Ni2AuAl (space group P4/mmm), lattice parameters set to Ni2AuGa values / r2SCAN meta-GGA (remark: doubtful: the average over energy may be far from the value at the Fermi level itself, and can even change the other way) / density of states within about 0.2 eV of the Fermi level 0.370 states/eV per atom
Sr2NiCu (space group R3m) / r2SCAN meta-GGA / density of states within about 0.2 eV of the Fermi level 0.743 states/eV per atom / Drude plasma energy (mean over directions) 3.990 eV / Drude plasma energy (in the basal plane) 4.090 eV / resistivity times mean free path, ρλ (mean over directions) 15.91 10⁻¹⁶ Ω m² / resistivity times mean free path, ρλ (in the basal plane) 14.35 10⁻¹⁶ Ω m²